Within DFT-HSE06, a vacant O site near the interface of SiO$_{2}$ on both polar faces of GaN (3.6 Å into the amorphous SiO2 from interface 1, the Ga face, (0001), of GaN against SiO2, at a site bonded to 2 Si) (remark: one site in one model; shallow levels aren't counted; a nearby site is lower; a lower state of another sort isn't counted) is found to have a thermodynamically stable charge state for E$_{F}$ at the GaN valence band maximum of 2 e and a stable charge state for the Fermi level at the GaN conduction band minimum of 0.00 e.
a vacant N site near the interface of Si$_{3}$N$_{4}$ on both polar faces of GaN (5.5 Å into the amorphous Si3N4 from interface 1, the Ga face, (0001), of GaN against Si3N4, at a site bonded to 3 Si) was studied in DFT-HSE06 (remark: one site in one model; shallow levels aren't counted; includes a wider rearrangement of the stack; the defect moves or rebonds away from this site), where its thermodynamically stable charge state for E$_{F}$ at the GaN valence band maximum equals 1 e and its stable charge state for the Fermi level at the GaN conduction band minimum equals -1 e.
oxygen vacancy near the interface of (0001)-oriented GaN with Al$_{2}$O$_{3}$ (1.1 Å into the amorphous Al2O3 from interface 2, the N face, (000-1), of GaN against Al2O3, at a site bonded to 3 Al) was studied in DFT-HSE06 (remark: one site in one model; shallow levels aren't counted; a nearby site is lower; a lower state of another sort isn't counted; the defect moves or rebonds away from this site; a lower structure may be missing), where its thermodynamically stable charge state for E$_{F}$ at the GaN valence band maximum equals 2 e and its stable charge state for the Fermi level at the GaN conduction band minimum equals 0.00 e.
Within HISS, an H interstitial near the interface of pseudomorphic Al$_{0.25}$Ga$_{0.75}$N with GaN(0001) (5.0 Å into the Al0.25Ga0.75N from interface 1, the Ga face, (0001), of GaN against Al0.25Ga0.75N, bonded to 1 Ga + 1 N at charge +1, bonded to 1 Al + 2 Ga at charge -1) (remark: one site in one model; shallow levels aren't counted) is found to have a thermodynamically stable charge state for E$_{F}$ at the GaN valence band maximum of 1 e and a stable charge state for the Fermi level at the GaN conduction band minimum of -1 e.